DFT results

r²SCAN+rVV10 predicts that I3Np(010) surface (Cmcm) (I-terminated, with 2 I beneath, from the bulk band edges) has an E_vac − E_CBM of 4.11 eV.